Computed values

* bare Cu(111), ordered monolayer of the alkyne C10H18 (R-C≡CH → RCC* + ½ H2, R = octyl), 3.64 molecules per nm², 1 per cell: optB88-vdW on rev-vdW-DF2 geometries (remark: not checked against measurements; noisy by about 0.05 eV) substrate workfunction (WF) before SAM deposition 5.08 eV